Simulation summary

hexagonal InTi3C2 (P63/mmc, no. 194); PET-MAD-S 1.6 (machine-learned potential); V/N 13.5 Å³/atom
orthorhombic ordered Cd0.25Zn0.75Te (Amm2, no. 38); r2SCAN meta-GGA; V/N 30.2 Å³/atom
monoclinic Ga2AlBSb3As (Pm, no. 6); DFT (PBEsol); V/N 24.2 Å³/atom
cubic MgCaRb2F6 (Fm-3m, no. 225), at 1.5 gigapascals; r2SCAN meta-GGA; V/N 14.9 Å³/atom
trigonal Zn3HgMg2Se6 (P3m1, no. 156); PET-OMat-S (machine-learned potential); V/N 25.9 Å³/atom
3R-molybdenum diselenide (R3m, no. 160), -0.75% uniaxial deformation along [11-20]; PET-OMAD-S+D3(BJ) (machine-learned potential); V/N 18.5 Å³/atom
Cd2SnS2Te (P3m1); DFT (PBEsol); V/N 23.2 Å³/atom
tetragonal ordered Mg0.25Zn0.25Cd0.25Hg0.25Se (I-4, no. 82); DFT-LDA; V/N 25.8 Å³/atom